a free-standing (210) film of 8 cation layers cut from antipolar orthorhombic (Pbca) Hf0.5Zr0.5O2, indexed on a 10.0 × 5.2 × 5.1 Å cell, Hf and Zr in alternate planes, with 6 H2O taken up on each face per 73 Å² cell by r2SCAN+rVV10 (remark: not checked against measurements; sensitive to the arrangement of H) → cation sublattice layer spacing L7–L8 (L1 at the face with the higher vacuum level E_vac) 1.599 angstrom